[optB88-vdW//rev-vdW-DF2] elementary step (CH3)3CNH2* ⟶ CH3C(CH2)(CH3)NH2* + H* on a Ru(0001) surface precovered with 2,3-dimethylbutadiene at 1.3 nm⁻², 1.59 nm² cell, dmbd: 2,3-dimethylbutadiene (remark: the same calculation in rev-vdW-DF2 missed its lab check on clean surfaces' barriers; any barrier to entering the layer is left out): E_TS relative to the gas-phase reactant = -0.51 eV
[r2SCAN+rVV10//rev-vdW-DF2] CH3CH2I* dissociating to C2H5* + I* on Rh(111) at 2.5 Me-amd/nm², 1.57 nm² cell, Me-amd: N,N'-dimethylacetamidinate (remark: the same calculation in rev-vdW-DF2 missed its lab check on clean surfaces' barriers; any barrier to entering the layer is left out; the slab's lower magnetic state isn't used): E_TS relative to the gas-phase reactant = -0.94 eV
[RPBE//rev-vdW-DF2] reaction Ir(C2H4)2(acac)* → Ir(C2H4)(acac)* + C2H4* on Ir(211) precovered with 7.7 O per nm², 1.82 nm² cell, acac: acetylacetonate (remark: DFT didn't follow the whole path): E_TS relative to the gas-phase reactant = 1.25 eV